DFT results

ordered Sc0.125In0.125Al0.75N (No. 156), neutral Al vacancy (VAl) (site 3 of 6), 48-atom cell, from the pure elements by SevenNet-0 (machine-learned potential) => formation enthalpy 8.9 eV
AuV4SiC2 (No. 187) by r2SCAN => unit-cell edge length a 2.947 Å, unit-cell edge length c 12.57 Å
Mg2SeI2 (No. 164), sheet, 3 layers by r²SCAN+D3(BJ) => VBM depth below vacuum 6.4 eV
NbNi2, (001) film, about 11 Å thick (on the ordered crystal's own axes), with W for the outermost Nb by PBEsol => mean nearest-neighbor separation 2.496 Å, thickness between the outermost atoms 8.599 Å, nearest-neighbor distance between a substituted site and the rest of the film 2.469 Å